Simulation summary

| compound | symmetry | case | theory | result |
|---|---|---|---|---|
| CuGe2As3 | Cc | partner: Zn(0001), face: (0 1 0) | r²SCAN+rVV10 | work of adhesion to Zn(0001) by r2SCAN+rVV10 1.01 J/m²; wetting ratio with Zn(0001) by r2SCAN+rVV10 0.845; energy of the interface with Zn(0001) by r2SCAN+rVV10 0.46 J/m² |
| Hf3Ta2Ge3 | P63/mcm | - | r²SCAN+rVV10 | work of adhesion to Zn(0001) by r2SCAN+rVV10 2.54 J/m²; wetting ratio with Zn(0001) by r2SCAN+rVV10 2.131 |
| CuZn3 | P6_3/mmc | - | r²SCAN+rVV10 | work of adhesion to Zn(0001) by r2SCAN+rVV10 1.82 J/m²; energy of the interface with Zn(0001) by r2SCAN+rVV10 0.03 J/m²; wetting ratio with Zn(0001) by r2SCAN+rVV10 1.532 |
| Nb2GaC MAX phase | P63/mmc | - | r²SCAN+rVV10 | work of adhesion to Zn(0001) by r2SCAN+rVV10 3.54 J/m² |
| V6Ga2H | P-4m2 | partner: Zn(0001) | r²SCAN+rVV10 | work of adhesion to Zn(0001) by r2SCAN+rVV10 3.00 J/m² |
| Ti2GaC MAX phase | P63/mmc | - | r²SCAN+rVV10 | work of adhesion to Zn(0001) by r2SCAN+rVV10 3.36 J/m²; wetting ratio with Zn(0001) by r2SCAN+rVV10 2.822 |
| Hf4N3 | R-3m | partner: Zn(0001) | r²SCAN+rVV10 | work of adhesion to Zn(0001) by r2SCAN+rVV10 1.96 J/m²; wetting ratio with Zn(0001) by r2SCAN+rVV10 1.649; energy of the interface with Zn(0001) by r2SCAN+rVV10 0.70 J/m² |
| HgNi2Se3 | P-3m1 | - | r²SCAN+rVV10 | work of adhesion to Zn(0001) by r2SCAN+rVV10 0.97 J/m²; energy of the interface with Zn(0001) by r2SCAN+rVV10 0.11 J/m²; wetting ratio with Zn(0001) by r2SCAN+rVV10 0.819 |